elementary step Al(C2H5)Cl* → AlCl* + C2H5* over Al/Cu-terminated CuAl2(101) (θ phase) by rev-vdW-DF2 -> Al-C separation at the saddle point for the dissociating bond 2.60 angstrom, magnitude of the TS imaginary frequency with the slab atoms held fixed 103 cm-1, net Bader charge of the adsorbate at the transition state -0.09 e, ZPE correction to the forward barrier -0.03 eV
ordered Mg0.75Cd0.25Te in P-43m, no. 215, point defect Ti_i, an ordered alloy by r²SCAN+rVV10 with HSE06 band edges (remark: a lower state may be missing; such peaks were too low in GaN) -> PL band maximum ħω_max for radiative capture of a CBM electron in charge state +2 1.25 eV
Ru(chd)(CO)3 adsorbed on Ru(10-15) precovered with 1.2 chd per nm², 1.69 nm² cell, chd: 1,3-cyclohexadiene by optB88-vdW//rev-vdW-DF2 (remark: the same calculation in rev-vdW-DF2 missed its lab check on clean surfaces; an adsorbed state may be short-lived) -> adsorption energy (negative values indicate binding) -3.73 eV
InGaZnO4 with an amorphous structure, O atom (bonded to 3 In; 2.41 Å from the defect) at interstitial H (charge +1; as a hydroxyl; nearest metals In at 2.5 Å, Zn at 2.5 Å, Zn at 2.5 Å, Ga at 2.8 Å and Zn at 3.1 Å) by LAK on r²SCAN geometries (remark: such values missed their lab check; a learned potential made the glass) -> C_Q (e²qQ/h) of ¹⁷O 4.36 MHz
gaseous RhHF2, name: difluorohydridorhodium by binary-encounter-Bethe (BEB) theory on G0W0 levels//ωB97X-D3(BJ) (remark: not checked against measurements) -> total electron impact ionisation cross-section at 100 eV 8.13 Å², total electron impact ionisation cross-section at 200 eV 7.20 Å², total electron impact ionisation cross-section at 500 eV 4.65 Å², total electron impact ionisation cross-section at 1000 eV 2.93 Å²
amorphous gallium-zinc oxide (5:1 Ga:Zn), Ga atom (bonded to 5 O; 3.32 Å from the defect) at interstitial H (charge -1; as H on metal; nearest metals Ga at 1.5 Å, Ga at 2.5 Å, Ga at 2.8 Å, Ga at 2.9 Å and Ga at 2.9 Å) by LAK on r²SCAN geometries (remark: such values missed their lab check; a learned potential made the glass; usually not the lowest form at this charge; includes a lasting rearrangement of the glass) -> ⁷¹Ga NMR quadrupolar coupling parameter C_Q -23.2 MHz
Pd at the Σ9 (114)[1-10] symmetric tilt grain boundary in fcc Cu, one solute atom per 1.08 nm² by RPBE (remark: only its sign in r2SCAN was checked against measurements) -> Rice-Wang embrittlement energy per solute atom, signed negative for embrittlers and positive for cohesion enhancers, solute at its lowest-energy site on either fracture surface 0.07 eV
electron-attachment-induced dissociation of gaseous WOCl4·THF into WOCl3·THF and a free Cl⁻ ion, thf: tetrahydrofuran by r²SCAN-D4//ωB97X-D3(BJ) (remark: not checked against measurements) -> thermodynamic threshold energy at 0 K -0.75 eV
Pt at the coincidence interface of Rh(111) with Al-terminated α-Al2O3(0001), one solute atom per 0.75 nm², matched at 3:1 surface cells, rotated by 30°, Al2O3 strained by -2.2% and -2.2% by PBEsol (remark: not checked against measurements; an idealized interface, with no sites tried inside the Al2O3; the cell's two interfaces act on each other across the thin layer) -> segregation energy at the most stable site, relative to a substitutional site in bulk Rh (negative = favorable segregation) 0.02 eV
Mo in Im-3m, no. 229, Si_Mo-H_i pair, 108-site supercell, 2.89 Å apart, sharing 2 host neighbours, H beside 4 Mo by PBEsol on rescaled r²SCAN geometries (remark: not checked against measurements) -> binding energy of the complex (positive if association is favoured) 0.043 eV
vacancy of Sn beside an adatom of H in free-standing monolayer 1T-SnS2 by HSE06 (remark: such values missed their lab check) -> double acceptor level (1-/2-) above Ev 3.14 eV, double acceptor level (1-/2-) below Ec -0.62 eV, defect level ε(-1/-2) with respect to the vacuum level -4.30 eV
amorphous In-Zn oxide (In:Zn = 2:1), O atom (neighbours In at 2.04 Å (which has 5 O), In at 2.16 Å (5 O), In at 2.17 Å (5 O)), defect-free, quenched sample 7, 1 eV broadening, energy scale calibrated to ZnO's measured peak by r²SCAN with a full core hole (remark: not checked against measurements; a learned potential made the glass) -> O K-edge absorption cross section at the 1st of 3 peaks 1.13 Mb, cross section at the 2nd of 3 maxima in the O K-edge NEXAFS 0.94 Mb, absolute height of the 3rd of 3 oxygen K-edge absorption peaks 0.39 Mb